Calculations on the surface step CH3CCCCH* + O* → CH2CCCCH* + OH* on the (110) face of molybdenum with rev-vdW-DF2 (remark: this method missed its lab check) yield an activation barrier from the separately adsorbed reactants of 1.59 eV.
With RPBE//rev-vdW-DF2, we obtain for the surface step CH3C(C)CCH3* + O* → CH3C(C)CCH2* + OH* on the (0001) face of ruthenium an activation barrier from the separately adsorbed reactants of 1.45 eV.
With rev-vdW-DF2, we obtain for the reaction Rh(acac)(CO)2* + O* → Rh(acac)(CO)* + CO2* on Rh(211) (acac: acetylacetonate) (remark: this method missed its lab check; the path may rise further; only an estimate, as no saddle converged) an activation barrier from the separately adsorbed reactants of 1.97 eV.
Calculations on the reaction Ir(EtCp)(chd)* + O* → Ir(EtCp)* + cyclo[CH(O)CHCH2CH2CHCH]* on Ir(211) (chd: 1,3-cyclohexadiene) with r2SCAN+rVV10//rev-vdW-DF2 (remark: the same calculation in rev-vdW-DF2 missed its lab check; the path may rise further; the barrier may be too low, as DFT didn't follow the whole path; a much lower path may exist; only an estimate, as no saddle converged) yield an activation barrier from the separately adsorbed reactants of 2.85 eV.